Computed values

Task: estimate the DD-PBE0 on HSE06 geometries result for the Ti<sub>Hf</sub>-O<sub>i</sub> complex in o-HfO<sub>2</sub> (Pca2<sub>1</sub>, #29) (charge -1, spin 1/2, about C1 symmetry, nucleus: Hf with 7 O at 2.06 to 2.23 Å, 2.06 Å from the atom with the most spin) (remark: this charge is never the stable one; the electron may be partly the host's own).
Answer: integrated spin magnetization in the atom's Voronoi volume -0.009 electrons